crystal  space group  system  method  distance from the V atom to its nearest neighbour, Se (charge 0) [Å]  displacement of the V atom from the lattice site (charge 0) [Å]  distance from the V atom to its nearest neighbour, Se (charge -1) [Å]  displacement of the V atom from the lattice site (charge -1) [Å]
rhombohedral Bi2Se3  R-3m  vanadium (V, which isn't a vacancy) on Bi's site  DFT-HSE06  2.60  0.29  2.68  0.25